Th2SbON (space group I-4m2); r2SCAN + spin-orbit coupling; valence spin splitting: 0.00 meV; conduction spin splitting: 0.00 meV
Hf3Fe2Cu (space group P4/mmm); r2SCAN; shear modulus: 60.4 GPa; Young's modulus: 158 GPa; Poisson ratio: 0.31; density: 12.2 g/cm³; hydrostatic bulk modulus: 138 GPa; universal anisotropy index: 0.06
ZrNi2Cu (space group Pmmn); r2SCAN; elastic constant (C11): 276 GPa; elastic constant (C12): 114 GPa; elastic constant (C13): 150 GPa; elastic constant (C22): 275 GPa; elastic constant (C23): 115 GPa; elastic constant (C33): 234 GPa
Sc2RuInC (space group P4/mmm); r2SCAN; resistivity times mean free path along worst axis: 14.0 ×10⁻¹⁶ Ω m²
KLi2LaSb2 (space group P-3m1); r2SCAN+rVV10; calculated least direct gap: 1.50 eV; calculated band gap with spin-orbit coupling: 0.79 eV
CaNi3In2 (space group P6/mmm); r2SCAN; shear modulus: 54.3 GPa; Young's modulus: 138 GPa; Poisson ratio: 0.27; density: 7.02 g/cm³; hydrostatic bulk modulus: 95.4 GPa; universal anisotropy index: 0.14
Co6Be5Si (space group Cmmm); HSE06; calculated band gap: 0.00 eV
WRh2Pt (space group Ama2); r2SCAN; resistivity times mean free path along worst axis: 26.5 ×10⁻¹⁶ Ω m²
Ti3Sb (space group Cmcm); r2SCAN; states at Fermi level with spin-orbit coupling: 0.65 per eV per atom
K2SrOsO5 (space group Immm); r2SCAN shifted to the HSE06 gap; refractive index at 589 nm (along a): 3.81; refractive index at 589 nm (along b): 2.50; refractive index at 589 nm (along c): 2.20
Sc3Al (space group Pm-3m); r2SCAN; mean Bader charge (Sc): 0.93 e; mean Bader charge (Al): -2.37 e
ThMgGe2 (space group I4/mmm); r2SCAN; mean interband ε2 from 800 to 2500 nm: 29
VO(PO4) (space group P21/c); r2SCAN shifted to the HSE06 gap; refractive index at long wavelengths: 2.05; electronic permittivity: 4.21; refractive index at 589 nm: 2.15; birefringence at long wavelengths: 0.073; birefringence at 589 nm: 0.066; Abbe number: 14
CaFe3Ge2 (space group P63/mmc); r2SCAN; reflectance (450 nm): 43 %; reflectance (550 nm): 50 %; reflectance (633 nm): 55 %; reflectance (650 nm): 54 %
Na3Cr2VO6 (space group C2/m); r2SCAN+U; electron density of states mass: 2.1 m_e; effective density of conduction states at 300 K: 7.9e+19 per cm³; distance to the next conduction band of its spin: 1.72 eV; distance to the conduction bottom of the other spin: 1.06 eV; hole mass: 3.9 m_e; hole density of states mass: 2.6 m_e
Y6CrGe2S14 (space group P1); r2SCAN; elastic constant (C45): 1.1 GPa; elastic constant (C46): 3.4 GPa; elastic constant (C56): 0.0 GPa
CaNi2Cu (space group R-3m); r2SCAN; bulk modulus: 110 GPa
Ag4Se2S (space group C2/m); r2SCAN; states at the Fermi level: 0.15 per eV per atom
BaLaAgS3 (space group C2/m); r2SCAN+rVV10; distance to the next valence band: 0.28 eV
C8H24AuIP2 (space group Cmcm); r2SCAN+rVV10; electrons per atom (filled shells, Au 5d): 9.2; band centre from the valence band top (filled shells, Au 5d): -3.92 eV; electrons per atom (filled shells, C 2p): 3.6; electrons per atom (filled shells, P 3p): 2.9; electrons per atom (filled shells, H 1s): 0.6; band centre from the valence band top (filled shells, H 1s): -5.05 eV
Ba2MgPt3Ga4 (space group P-4m2); r2SCAN; permittivity at 633 nm (ε1): -5.3; permittivity at 633 nm (ε2): 15
K2BiIO6 (space group Fm-3m); r2SCAN; electron density of states mass: 0.77 m_e; effective density of conduction states at 300 K: 1.7e+19 per cm³; distance to the next conduction band: 4.50 eV; hole mass: 0.65 m_e; hole density of states mass: 2.6 m_e; effective density of valence states at 300 K: 1.1e+20 per cm³
Sc2CoNi (space group P4/mmm); r2SCAN; formation energy: -0.40 eV per atom
RaY2PdO5 (space group P4/mbm); r2SCAN; volume: 14.2 Å³ per atom